[PBEsol+SOC + Boltzmann transport] CsCl-type IrAl(110) with one adsorbed F atom per cell, 101 Å² surface cell (remark: the same calculation in r2SCAN missed its lab check on pure metals; a wider cell would probably scatter more): 1 − p, with p the Fuchs specularity parameter (0 for specular reflection) = 0.208, ⟨Δρ·d⟩ per surface, average over current directions, thick film = 9.01 μΩ cm nm, surface-scattering contribution to the resistivity–thickness product per surface, thick-film limit, current along [001] = 2.35 μΩ cm nm, surface-scattering contribution to the resistivity–thickness product per surface, thick-film limit, current along [1-10] = 15.50 μΩ cm nm, σ_diff per defect = 1.4 Å², Δ(ρt) relative to the clean surface, per defect per nm² = 0.61 μΩ cm nm
[LAK + Boltzmann transport] C54 TiSi2(001) with one adsorbed H atom per cell, 157 Å² surface cell, with a the shortest axis and c the longest (remark: the same calculation in r2SCAN missed its lab check on pure metals; the bare face reconstructs in this cell): 1 − p, with p the Fuchs specularity parameter (0 for specular reflection) = 0.394, ⟨Δρ·d⟩ per surface, average over current directions, thick film = 6.46 μΩ cm nm, surface-scattering contribution to the resistivity–thickness product per surface, thick-film limit, current along [100] = 5.54 μΩ cm nm, surface-scattering contribution to the resistivity–thickness product per surface, thick-film limit, current along [010] = 7.40 μΩ cm nm, σ_diff per defect = 20.3 Å², Δ(ρt) relative to the clean surface, per defect per nm² = 3.32 μΩ cm nm
[LAK + Boltzmann transport] hcp Ru(11-20) with a flat, clean surface, primitive surface unit cell (remark: the same calculation in r2SCAN missed its lab check): 1 − p, with p the Fuchs specularity parameter (0 for specular reflection) = 0.660, ⟨Δρ·d⟩ per surface, average over current directions, thick film = 5.07 μΩ cm nm, surface-scattering contribution to the resistivity–thickness product per surface, thick-film limit, current along [0001] = 2.65 μΩ cm nm, surface-scattering contribution to the resistivity–thickness product per surface, thick-film limit, current along [1-100] = 7.49 μΩ cm nm, unrelaxed 1 − p, with p the Fuchs specularity parameter (0 for specular reflection) = 0.655, Δρ·d per surface, thick-film limit, p = 0 = 7.68 μΩ cm nm
[LAK + Boltzmann transport] hafnium-terminated CuAl2-type Hf2Si(110) with an atomically flat, uncontaminated surface, as-cut spacing of 0.87 Å from the top layer to the (Si) layer below, primitive surface cell (remark: the same calculation in r2SCAN missed its lab check on pure metals): 1 − p, with p the Fuchs specularity parameter (0 for specular reflection) = 0.270, ⟨Δρ·d⟩ per surface, average over current directions, thick film = 9.21 μΩ cm nm, surface-scattering contribution to the resistivity–thickness product per surface, thick-film limit, current along [001] = 5.61 μΩ cm nm, surface-scattering contribution to the resistivity–thickness product per surface, thick-film limit, current along [1-10] = 12.88 μΩ cm nm, unrelaxed 1 − p, with p the Fuchs specularity parameter (0 for specular reflection) = 0.241, Δρ·d per surface, thick-film limit, p = 0 = 34.17 μΩ cm nm